Simulation summary

According to PBEsol on HSE06 geometries, N on O's site next to N on O's site in hexagonal La2O3 in P-3m1 (charge +1, spin 1/2, on the O site with 6 La at a mean 2.73 Å and the O site with 4 La at a mean 2.39 Å, about Cs symmetry, nucleus: La with 6 O at 2.33 to 2.86 Å and 2 N at 2.50 to 2.94 Å, 2.94 Å from the atom with the most spin) (remark: this charge is never the stable one; the isotropic part lacks core polarization) has an isotropic hyperfine constant a_iso of ¹³⁹La of 25.4 MHz and a lanthanum-139 axial hyperfine parameter b (with A∥ = a + 2b) of 15.1 MHz.